Simulation summary

formula; space group; case; theory; result
Ta2AlC; R3m; (11-20) surface, 4.6 Å film; HSE06; mean density of states in a window of roughly ±0.2 eV centred on EF 0.351 states/eV per atom
BaIn₃Sr₂; -; (101) thin film, around 8 Å thick, {310} surface in the parent cubic setting, substitutional Ga on the outermost In sites; r2SCAN; mean density of states in a window of roughly ±0.2 eV centred on EF 0.616 states/eV per atom
HfMoNb₂; P4/mmm; -; HSE06; "mean density of states in a window of roughly ±0.2 eV centred on EF 0.955 states/eV per atom; Fermi velocity averaged over the Fermi surface 4.972 10⁵ m/s"
(100) CoRhRu surface; I4mm; film thickness 9.2 Å; PBEsol; "mean density of states in a window of roughly ±0.2 eV centred on EF 1.425 states/eV per atom; spin polarisation in the vicinity of the Fermi level -7.67 %; largest on-site spin moment 1.728 μB"
BaAg2AlSe4; I222; -; HSE06; mean density of states in a window of roughly ±0.2 eV centred on EF 0.299 states/eV per atom
Al₅Ni₃Pt₂; P2/m; -; HSE06; mean density of states in a window of roughly ±0.2 eV centred on EF 0.280 states/eV per atom
(110) Hf₃MgPt₂ surface; Pmc2₁; film thickness 7.8 Å; MS1; mean density of states in a window of roughly ±0.2 eV centred on EF 0.829 states/eV per atom
(101̄0) NbTa₂ surface; P3̄m1; film thickness 8.0 Å; LDA (VWN); mean density of states in a window of roughly ±0.2 eV centred on EF 1.496 states/eV per atom